Q: What does optB86b-vdW give for the (100) face of tetragonal IrO$_{2}$ (iridium oxide) (P4$_{2}$/mnm) (9.0 Å film)?
A: The density of states N(E) averaged over approximately E$_{F}$ ± 0.2 eV is 0.724 states/eV per atom.

Task: estimate the PBE result for the (010) surface of VWSi4 (Cmmm) (7.8 Å film).
Answer: density of states N(E) averaged over approximately E$_{F}$ ± 0.2 eV 0.632 states/eV per atom

Q: What does PBE give for a B2 MgPd(110) slab (4.5 Å film)?
A: The density of states N(E) averaged over approximately E$_{F}$ ± 0.2 eV is 0.354 states/eV per atom.

Task: estimate the PBEsol result for orthorhombic AgAu$_{2}$ (Immm).
Answer: density of states N(E) averaged over approximately E$_{F}$ ± 0.2 eV 0.261 states/eV per atom and average band velocity magnitude at E$_{F}$ 12.15 10⁵ m/s

Task: estimate the PBE result for a trigonal TaWCO(11$\bar{2}$0) slab (P3m1) (4.5 Å film).
Answer: density of states N(E) averaged over approximately E$_{F}$ ± 0.2 eV 0.438 states/eV per atom

Task: estimate the LDA result for a (101)-oriented film of PdZn (about 9 Å thick, with Mg for the outermost Zn).
Answer: density of states N(E) averaged over approximately E$_{F}$ ± 0.2 eV 0.309 states/eV per atom

Q: What does LDA give for monoclinic Ta$_{2}$PdS$_{6}$ (C2/m)?
A: The density of states N(E) averaged over approximately E$_{F}$ ± 0.2 eV is 0.154 states/eV per atom.

Task: estimate the PBE result for the (110) face of cubic Li (lithium) (Fm$\bar{3}$m) (6.1 Å film).
Answer: density of states N(E) averaged over approximately E$_{F}$ ± 0.2 eV 0.578 states/eV per atom

Task: estimate the PBE result for a rocksalt hafnium nitride(110) slab (Fm$\bar{3}$m) (9.6 Å film).
Answer: density of states N(E) averaged over approximately E$_{F}$ ± 0.2 eV 0.415 states/eV per atom

Task: estimate the PBE result for an orthorhombic TaNbAsP(010) slab (Imm2) (3.4 Å film).
Answer: density of states N(E) averaged over approximately E$_{F}$ ± 0.2 eV 0.610 states/eV per atom

Q: What does r²SCAN give for a L12 TaCo$_{3}$(111) slab (4.1 Å film)?
A: The density of states N(E) averaged over approximately E$_{F}$ ± 0.2 eV is 1.613 states/eV per atom.

Task: estimate the LDA result for a sheet of HfTaSe2Te2 (Pm) (2 layers).
Answer: density of states N(E) averaged over approximately E$_{F}$ ± 0.2 eV 0.503 states/eV per atom

Task: estimate the PBE result for a (0001)-oriented film of FeRu$_{3}$ (about 8 Å thick, with Pd for the outermost Fe).
Answer: density of states N(E) averaged over approximately E$_{F}$ ± 0.2 eV 1.087 states/eV per atom, spin polarization near the Fermi level 0.89 % and largest on-site spin moment 1.065 Bohr magnetons

Q: What does r²SCAN give for a (0001)-oriented film of Te (tellurium) (about 14 Å thick, with Se for the outermost Te)?
A: The density of states N(E) averaged over approximately E$_{F}$ ± 0.2 eV is 0.334 states/eV per atom.

Q: What does PBEsol give for a tetragonal CoNiSi$_{4}$(101) slab (P4/mmm) (6.2 Å film) (remark: doubtful)?
A: The density of states N(E) averaged over approximately E$_{F}$ ± 0.2 eV is 0.220 states/eV per atom.

Task: estimate the PBE result for the (100) face of tetragonal YB$_{4}$ (yttrium tetraboride) (P4/mbm) (7.0 Å film) (remark: doubtful).
Answer: density of states N(E) averaged over approximately E$_{F}$ ± 0.2 eV 0.175 states/eV per atom